In4Ga4SeS3Te4, sheet by PET-MAD-S 1.6 (machine-learned potential) -> formation energy -0.6 eV/atom
ordered Ga0.5Al0.5 (space group Pm), Vac_Ga[0] (next to 9 Al and 3 Ga), Ga-rich case, periodic cell with 32 atoms by r²SCAN -> defect formation enthalpy ΔHf 0.3 eV